{"formula": "orthorhombic Ce2Cu2AlGa5 intermetallic", "sg": "Amm2, No. 38", "xc": "PET-OMat-S (machine-learned potential)", "remark": "without LO-TO splitting", "top zone-centre optical mode [cm^-1]": 338}
{"formula": "trigonal CuGeF6", "sg": "P3, No. 143", "xc": "SevenNet-0 (machine-learned potential)", "formation energy per atom [eV/atom]": -1.97}
{"formula": "tetragonal Pt9AuSn2 intermetallic", "sg": "P4/mmm, No. 123", "case": "under biaxial strain of +1% in the (001) plane", "xc": "r2SCAN+rVV10+SOC", "density of states N(E) averaged over approximately EF ± 0.4 eV [states/eV per atom]": 0.739}
{"formula": "orthorhombic RuNi5 intermetallic", "sg": "Amm2, No. 38", "case": "under biaxial strain of +3.6% in the (010) plane", "xc": "GGA-PBEsol", "density of states N(E) averaged over approximately EF ± 0.2 eV [states/eV per atom]": 1.745, "spin polarization near the Fermi level [%]": -52.10, "maximum site-projected spin moment [μB]": 0.782, "strain energy per atom [meV/atom]": 33.21, "mean in-plane normal stress in the tension-positive convention [GPa]": 13.22}